When the reaction RuO4 → RuO4 (which only trades O with the surface, and is left with no bond to it) on Cl-terminated α-cristobalite SiO2(101) (4.9 Cl/nm²) (surface cell area 1.63 nm²) is calculated with r2SCAN+rVV10 (remark: a product has no bond to the surface, and might desorb; other bonds change too), the r(Ru–O) for the bond formed, product structure is 1.69 angstrom and the r(O–Si) for the bond formed, product structure is 1.61 angstrom.
We ran r2SCAN+rVV10 on the reaction O-H* + RuO4 → O-RuO3(OH)* on amorphous Al2O3 with 7.2×10¹⁴ OH/cm² (surface cell area 1.11 nm²) (remark: one patch of a glass that a learned potential made; the slab has a lower form) and found that its r(Ru–O) for the bond formed, product structure is 2.17 angstrom.